Simulation summary

[r²SCAN+rVV10] RbCe2Se6 in Immm: transport spin polarisation = 100 %
[r²SCAN+rVV10] Rb4RhSbBr12 in P4/mmm: transport spin polarisation = -24 %
[r²SCAN] orthorhombic Ba-Ag compound Ba4Ag in Fdd2: transport spin polarisation = -24 %